formula	space group	case	functional	remark	volume difference from the pure host crystal per rhenium atom [Å³]
Ru	P63/mmc	ordered alloy with Re on 1 of 16 Ru sites, neutral Ru15Re cell of symmetry P-6m2	DFT (r2SCAN)	good to about 1 Å³	1.0